Computed values

reaction Ti(cyclo[CCHCHCHCH])* → Ti* + cyclo[CCHCHCHCH]* on Si-terminated C54-TiSi2(111) by r2SCAN+rVV10//rev-vdW-DF2 (remark: the same calculation in rev-vdW-DF2 missed its lab check) → energy barrier for the surface reaction from the adsorbed initial state 2.42 eV
the bcc Mo(110) / 7.1 O atoms per nm² / bcc Mo(110) junction, listed from the bottom up, close-packed rows parallel by LAK + Landauer transport (remark: the same calculation in r2SCAN missed its lab check on sharp joins of pure metals; an idealized interface; a lower structure may exist) → resistance-area product 1.05 fΩ m², mean electron reflection probability 54.0 %, ballistic Landauer conductance per unit area 0.5139 ×10¹⁵ S/m²
reaction Ru(cyclo[C(CH(CH3)2)CHCHC(CH2)CHCH])(tmm)* → Ru(tmm)* + cyclo[C(CH(CH3)2)CHCHC(CH2)CHCH]* on Ru(0001), tmm: trimethylenemethane by harmonic transition-state theory on RPBE//rev-vdW-DF2 (remark: close to its periodic image, so may depend on the cell's size; the barrier may be too low, as DFT didn't follow the whole path) → log10(k_1/s⁻¹), forward step, T = 200 °C 4.0, log10(k_1/s⁻¹), forward step, T = 300 °C 5.4, log10(k_1/s⁻¹), forward step, T = 400 °C 6.4, log10(k_rev/s⁻¹) at 300 °C, per site at unit coverages 2.9
amorphous Al2O3 with 7.2 OH per nm², bis(cyclopentadienyl)dihydridomolybdenum adsorbed, 1.11 nm² cell by rev-vdW-DF2//r2SCAN+rVV10 (remark: not checked against measurements; one patch of a glass that a learned potential made; the slab has a lower form) → non-dissociative adsorption energy (negative if bound) -1.00 eV